Simulation summary

ZrHfSc2 (space group R3m)
functional: r²SCAN
nearest neighbours (Sc–Hf): 3.16 Å
nearest neighbours (Sc–Zr): 3.22 Å